r²SCAN on r²SCAN+rVV10 geometries gives a surface Hf atom (bonded to 6 O, and to Cl of the adsorbate; 1.1 Å below the adsorbate-free surface's top heavy atom) beside reacted HCl (split into Cl (on Hf) and H (on O)) on OH-terminated m-HfO₂(001) (7.6 bridging OH nm⁻²) (coverage 0.95 per nm²) (remark: other products may be lower) a ground-state Bader charge of Hf of 2.65 e and a Bader atomic charge q(Hf) in the core-hole final state, hole charge counted of 2.77 e. HSE06 hybrid DFT predicts that a near-interface H interstitial at Al₂O₃ on In₀.₅Ga₀.₅As(110) (6.0 Å into the amorphous Al2O3 from interface 2, the lower (110) face of In0.5Ga0.5As against Al2O3, bonded to 1 O at charge +1, bonded to 2 Al at charge -1) (remark: one site in one model; includes a wider rearrangement of the stack; its depth differs with its charge; this method missed its lab check; includes rebonding) has an offset ΔQ of the potential energy minima in the configuration coordinate diagram, +1/-1 of 11.2 amu^½ Å.